Simulation summary

* chlorine-passivated Si(100)-2×1 surface with a single Cl on every dimer atom, surface Si atom (bonded to 3 Si, and to F of the adsorbate; 2.0 Å below the adsorbate-free surface's top heavy atom) beside reacted TaF5 (turned into ClF5Ta (with Cl from the slab, on Si)), coverage 0.85 per nm²: HSE06 ΔSCF on r2SCAN+rVV10 geometries (remark: its lab check passed, but had no case like this; other products may be lower) core-level Si 2p3/2 binding energy (from the vacuum level of the adsorbate-free surface, calibrated to one measured line) 106.57 eV, core-level Si 2p3/2 binding-energy shift (relative to the substrate's own line) 1.50 eV
* hydroxylated hexagonal La2O3(0001), with 10.0 OH per nm², C atom (in C6H17HfN2O; bonded to 3 H and N; one of 2 alike) of the adsorbed product of the step O-Hf(NEtMe)3* + H2O → O-Hf(NEtMe)2(OH)* + HNEtMe (earlier: Hf(NEtMe)4 binds at O-H and loses NEtMe as HNEtMe), coverage 0.83 per nm²: r2SCAN+rVV10 (remark: one of several forms of this termination; the surface is metastable, as it has a lower form; the product may have lower forms) shortest bond length C-H 1.09 Å, longest bond length C-H 1.11 Å, bond length C-N 1.44 Å, height above the adsorbate-free surface's top heavy atom 2.5 Å
* dissociation of Si3H8* into SiH3SiH2* and SiH3* on the Si-terminated CoSi2(111) slab precovered by CO at 3.6 per nm², 1.12 nm² cell: r2SCAN+rVV10//rev-vdW-DF2 (remark: the same calculation in rev-vdW-DF2 missed its lab check on clean surfaces' barriers; an adsorbed state may be short-lived) reverse activation barrier from the separately adsorbed products 2.09 eV
* ordered Hf0.5Zr0.5O2 (Pc), Sc–La complex (Sc(Hf)–La(Hf)), polar orthorhombic phase, Hf and Zr in alternate (001) planes, charge -1, spin 1/2, about C1 symmetry, nucleus: O with 2 Hf at 2.05 to 2.15 Å and 1 Zr at 2.15 Å, 4.55 Å from the atom with the most spin: DFT-HSE06 (remark: this charge is never the stable one) principal ¹⁷O hyperfine value (smallest in size) 0.01 MHz, principal ¹⁷O hyperfine value (middle in size) -0.08 MHz, principal ¹⁷O hyperfine value (largest in size) -12.5 MHz, core-polarization part of the isotropic ¹⁷O hyperfine coupling 3.43 MHz